Calculated properties

| Formula | Symmetry | System | Theory | Remark | Theoretical band gap [eV] | observed |
|---|---|---|---|---|---|---|
| ordered Hg0.2Zn0.8S0.6Te0.4 | No. 8 | (010)-oriented surface, 6.1 Å thick film | HISS | - | 2.93 | - |
| Ta6Ru5Rh | C2/m | (100) surface, 12.5 Å film | GGA-PBEsol | - | 0.00 | - |
| Sc8MnFeCu6 | No. 69 | - | PBEsol+DMFT | - | 0.00 | - |
| YZnSbO | No. 129 | (100)-oriented surface, 4.0 Å thick film | HSE06 hybrid DFT | - | 1.09 | - |
| potassium nitrite | No. 14 | (010)-oriented surface, 4.8 Å thick film | HSE06 hybrid DFT | - | 4.73 | - |
| CaAg2S2 | No. 164 | - | DFT-LDA | - | 0.61 | - |
| Pd5Au | No. 123 | - | r2SCAN+SOC | - | 0.00 | - |
| InGa2Al2P5 | Cm | (010) surface, 5.9 Å film | HSE06 hybrid DFT | - | 1.22 | - |
| WIr3 | No. 221 | (111)-oriented surface, 4.5 Å thick film | r2SCAN meta-GGA | - | 0.00 | - |
| Fe5Co6Al | No. 71 | - | PBEsol+DMFT | - | 0.00 | - |
| Y2CuO4 | No. 64 | - | HISS | - | 0.00 | - |
| Ti2CoAl | No. 160 | (11-20)-oriented surface, 8.5 Å thick film | r2SCAN meta-GGA | doubtful | 0.00 | - |
| Nb2WS6 | C2/m | sheet, 1 layer | DFT-LDA | - | 0.00 | - |
| Sc6Ag5Sn | Immm | (001) surface, 14.4 Å film | r2SCAN+D3(BJ) | - | 0.00 | - |
| Hf2Se3 | C2/c | (010) surface, 5.6 Å film | r2SCAN meta-GGA | - | 0.00 | - |
| MgCu2Zn4 | No. 139 | (100)-oriented surface, 9.5 Å thick film | HSE06 hybrid DFT | - | 0.00 | - |
| Hg3SeTe2 | No. 44 | (010)-oriented surface, 20.3 Å thick film | HSE06 hybrid DFT | - | 0.46 | - |
| Fr2HgF2Cl2 | No. 139 | (100)-oriented surface, 7.4 Å thick film | HISS | - | 4.09 | - |
| V2MoPd | - | (110) film, about 11 Å thick | HISS | - | 0.00 | - |
| HfPdAgAl | No. 216 | (110)-oriented surface, 13.6 Å thick film | HSE06 hybrid DFT | - | 0.00 | - |
| ordered MoSe1.75S0.25 | No. 160 | free-standing 2D crystal, 1L nanosheet | HSEsol | - | 2.02 | - |
| cubic cadmium selenide | No. 216 | (110)-oriented surface, 8.6 Å thick film | PBE0@PBE | - | 2.84 | bulk CdSe (sphalerite, F-43m): band gap = 1.7 eV (300 K, direct) |
| ZrCoSi | No. 62 | (001)-oriented surface, 7.0 Å thick film | SG4 | - | 0.00 | - |
| Ir2Rh | No. 71 | (001)-oriented surface, 16.2 Å thick film | HISS | - | 0.00 | - |
| CdHg6SeS6 | No. 44 | - | CAM-B3LYP | - | 2.77 | - |
| Bi2Si2O7 | No. 12 | (110)-oriented surface, 11.1 Å thick film | HSE06 hybrid DFT | - | 4.06 | - |
| Hf3AlN | No. 63 | - | HSE06 hybrid DFT | - | 0.00 | - |
| GeSiCSn | Pmm2 | (100) surface, 12.6 Å film | HSE06 hybrid DFT | - | 0.00 | - |
| HfGe2BiO8 | I-4m2 | (100) surface, 10.2 Å film | HSE06 hybrid DFT | - | 0.00 | - |
| Ta2NbWC3 | R3m | (11-20) surface, 6.2 Å film | HSE06 hybrid DFT | - | 0.00 | - |
| ordered SrZr0.5Ti0.5O3 | No. 87 | - | HSE06 hybrid DFT | - | 4.18 | - |
| ordered CuIn0.5Al0.5S2 | No. 121 | (100)-oriented surface, 8.1 Å thick film | r2SCAN meta-GGA | - | 0.88 | - |